We ran DFT (r2SCAN) on Mg2InPN4 (space group Pmn21) and found that its V/N is 11.9 Å3/atom.

We ran WC on the (110) MnRh2Ga surface (space group Fm-3m) (10.6 Å film) and found that its near-Fermi-level density of states (DOS, window half-width ≈ 0.2 eV) is 0.819 states/eV per atom, its spin polarisation of the electronic states near the Fermi level is 48.43 % and its maximum site-projected spin moment is 3.775 μB.

When Zr3TiWSi3 (space group P-6c2) is calculated with DFT (r2SCAN), the a is 7.755 Å and the lattice constant c is 5.283 Å.

When Ba2Ca2SbBiS (space group I4mm) is calculated with rSCAN (remark: doubtful), the hole effective mass mh* harmonically averaged over directions is 0.257 mₑ.

When a substitutional H impurity at the O site (H_O) in rock-salt CaO (space group Fm-3m) (1 in 27) is calculated with hybrid DFT (HSE06), the calculated widest gap in the density of states around EF is 5.314 eV and the calculated gap between the highest occupied and lowest unoccupied levels is 0.000 eV. When undoped CaO (Fm-3m) is measured, the band gap is 6.9 eV (direct, from optical data).

We ran DFT (PBEsol) on the (110) surface of Hf2Ti3CN4 (space group I4mm) (6.5 Å film) and found that its calculated band gap is 0.00 eV.

When Re substituting for Mn in SrMnP (space group P4/nmm) (1 in 8) is calculated with DFT (PBEsol), the near-Fermi-level density of states (DOS, window half-width ≈ 0.4 eV) is 0.679 states/eV per atom, the spin polarisation of the electronic states near the Fermi level is -24.51 % and the maximum site-projected spin moment is 1.756 μB.

When a neutral Ge vacancy (V_Ge) (next to 2 Ge and 8 Nb) in Nb4WGe3 (space group C2/c) (32-atom cell) is calculated with DFT (r2SCAN) (remark: doubtful: the average over energy may be far from the value at the Fermi level itself, and can even change the other way), the near-Fermi-level density of states (DOS, window half-width ≈ 0.4 eV) is 0.510 states/eV per atom.